DFT results

* AgZn2AlTe4 (space group I-42m): PET-OMat-S (machine-learned potential) heat of formation -0.4 eV/atom
* Mg2La4TlGaN2 (space group I4/mmm, no. 139): PET-OMat-S (machine-learned potential) heat of formation -0.7 eV/atom
* YAg2Si2 (space group I4/mmm, no. 139): HSE06 hybrid DFT heat of formation -0.4 eV/atom
* ScInY2N4 (space group C2/m): DFT (PBEsol) heat of formation -1.4 eV/atom
* ordered In0.25Ga0.5Al0.25As (space group P3m1, no. 156): r²SCAN+D3(BJ) heat of formation -0.4 eV/atom
* SrAg2PbGe (space group Imm2, no. 44): MS-B86bl (remark: doubtful: it includes the strain energy of another functional's geometry) heat of formation -0.3 eV/atom
* Hf2ScN (space group P63/mmc, no. 194): r²SCAN+SOC heat of formation -1.0 eV/atom
* ordered Sr0.5Ca0.5F2 (space group I41/amd, no. 141): MS0 heat of formation -4.0 eV/atom